Calculations on Li2TaNbO6 (space group C2) (-3% biaxial strain in the (001) plane) with PBE yield a cell parameter a of 4.947 Å, a cell parameter along the b axis of 9.431 Å, a unit-cell parameter c of 5.136 Å, a theoretical density of 5.457 g/cm3, a nearest-neighbor distance averaged over all atoms of 1.986 Å and a distance from niobium to the closest atom in its first coordination shell of 1.954 Å.
With PBEsol, we obtain for zirconium tantalum carbide (ZrTaC$_{2}$) (space group P4/mmm, no. 123) a cell parameter a of 3.218 Å, a unit-cell parameter c of 4.538 Å, a theoretical density of 10.47 g/cm3 and a nearest-neighbor distance averaged over all atoms of 2.269 Å.
With PBE, we obtain for chromium vanadium oxide (CrVO$_{3}$) (space group R32, no. 155) (-1% isotropic strain within the (0001) plane) a cell parameter a of 4.874 Å, a unit-cell parameter c of 14.24 Å, a theoretical density of 5.132 g/cm3, a nearest-neighbor distance averaged over all atoms of 1.962 Å, a distance from oxygen to the closest atom in its first coordination shell of 1.960 Å and a maximum first-shell bond length around oxygen of 2.045 Å.
Calculations on indium gallium zinc oxide (InGaZnO$_{4}$) (space group R3m, no. 160) (-1.5% [1-100] uniaxial strain) with PBE yield a cell parameter a of 3.328 Å, a unit-cell parameter c of 26.26 Å, a theoretical density of 6.143 g/cm3, a nearest-neighbor distance averaged over all atoms of 2.006 Å, a distance from zinc to the closest atom in its first coordination shell of 2.000 Å and a maximum first-shell bond length around zinc of 2.020 Å. When InGaZnO4 (amorphous) is measured, the density is 5.9 g/cm³ (film, X-ray reflectivity).